Calculated properties

LAK on r2SCAN geometries predicts that an O atom (bonded to 1 In, 1 Ga and 1 Zn at 1.85 to 2.10 Å) in amorphous InGaZnO4 of low density (5.53 g/cm³) (defect-free, quenched sample 3) (remark: such values missed their lab check; a learned potential made the glass) has a ¹⁷O quadrupole coupling C_Q (eQV_zz/h) of 5.05 MHz.